Task: estimate the r²SCAN result for Ir₂Mo (Cmcm).
Answer: theoretical energy band gap 0.00 eV

Q: What does HSE06 give for In₂GeTe (I-42d)?
A: The theoretical energy band gap is 0.41 eV.

Q: What does HSE06 give for Zn₇SrO₈ (P3m1)?
A: The theoretical energy band gap is 2.69 eV.

Q: What does an optimally tuned hybrid with spin-orbit coupling give for AlSrGeH (P3m1)?
A: The theoretical energy band gap is 1.14 eV.